Calculated properties

crystal	symmetry	system	theory	remark	result
amorphous In-Ga-Zn oxide (In:Ga:Zn = 1:1:4)	-	Zn atom (neighbours O at 1.92, 2.00 and 2.12 Å; H at 1.63 Å; nearest metal Ga at 2.93 Å; 1.64 Å from the defect) at an O vacancy holding one H (charge -1; as H on metal; the missing O was bonded to 1 In, 1 Ga and 2 Zn; nearest metals Zn at 1.6 Å, In at 1.6 Å, Zn at 2.1 Å, Zn at 2.4 Å and Ga at 2.9 Å)	r²SCAN	such values missed their lab check; a learned potential made the glass; it may ionize in a larger cell; metals trap two of the electrons, and in HSE06 such forms are almost never as stable as charge +1; the sign means little, as η is near 1	C_Q (e²qQ/h) of ⁶⁷Zn 23.9 MHz; electric-field-gradient (EFG) asymmetry η 0.88
low-density a-InGaZnO4 (ρ = 5.24 g/cm³)	-	Ga atom (bonded to 4 O at 1.82 to 1.90 Å), pristine, quenched model 4	r²SCAN with semicore states	such values missed their lab check; a learned potential made the glass; the sign means little, as η is near 1	⁷¹Ga NMR quadrupolar coupling parameter C_Q -10.7 MHz
a Ge dangling bond (backed by three Ge) near the interface of GeO2 on Ge(001)	-	0.9 Å into the Ge from interface 1, total charge 0, reaction: Ge-H + H2O → Ge-OH + H2	RPBE	one path at one site in one model; the products have a lower arrangement; not checked against measurements	activation energy of the reverse reaction 0.74 eV; reaction energy, ΔE 1.02 eV
Ru(0001), with a quarter layer of O in hcp hollows (2×2)	-	surface Ru atom (bonded to 9 Ru, and to Cl of the adsorbate; 1.2 Å below the adsorbate-free surface's top heavy atom) beside intact adsorbed SiMe2Cl2, coverage 0.99 per nm²	RPBE ΔSCF on r²SCAN+rVV10 geometries	its lab check passed, but had no case like this; at best metastable, as a reacted form is lower	Ru 3d5/2 binding energy (referenced to the Fermi level, calibrated to one measured line) 279.62 eV; XPS chemical shift of Ru 3d5/2 from the substrate component -0.37 eV
ordered Ga0.125Al0.875N	Cm, No. 8	O_i center, chemically ordered alloy	DD-RSH-CAM	a lower state may be missing; this method missed its lab check	most positive stable charge 1 e; minimum stable charge state -2 e
SiO2 on Si3N4 (model 2)	-	N atom (bonded to 1 N at 1.55 Å and 2 Si at 1.69 to 1.78 Å; 0.0 Å from the defect's centre; 5.3 Å into the amorphous Si3N4 from the interface) at an N dangling bond (backed by two Si) (charge +1; 5.3 Å into the amorphous Si3N4 from the interface) in a stack	PBEsol ΔSCF on HSE06 geometries	atoms' shifts narrowly missed their lab check; one small model of the interface	nitrogen 1s binding energy minus its average over the interior of the amorphous Si3N4 lacking the defect 1.97 eV; initial-state contribution to the N 1s core-level shift relative to the mean line position inside defect-free amorphous Si3N4 2.24 eV; N 1s final-state shift, referenced to the mean peak position in the interior of the pristine amorphous Si3N4 -0.27 eV
a 5-atom Cu cluster on W(110), with half a layer of O in threefold hollows (2×1)	-	lowest form found, unreacted with the surface	r²SCAN+rVV10	this method missed its lab check; a larger cell may hold a lower, longer shape; rests on an intact structure that is metastable against reacting with the surface	energy gain per atom on clustering of isolated adatoms (positive if clustering is favorable) 0.15 eV; E_detach (one atom to an isolated adatom) 0.06 eV; formation energy per atom with respect to bulk metal 0.80 eV; average energy per atom needed to remove all atoms of the cluster from the surface to vacuum as free atoms 3.34 eV; energy to split into supported clusters of 3 and 2 atoms -0.38 eV
Si2H6_ads on copper (111)	-	-	rev-vdW-DF2	this method missed its lab check on binding energies; an adsorbate has partly split	adsorption Gibbs free energy ΔG_ads(T, p) at T = 200 °C and p = 10 Pa, harmonic approximation 0.23 eV; adsorption Gibbs free energy ΔG_ads(T, p) at T = 300 °C and p = 10 Pa, harmonic approximation 0.49 eV; adsorption Gibbs free energy ΔG_ads(T, p) at T = 400 °C and p = 10 Pa, harmonic approximation 0.74 eV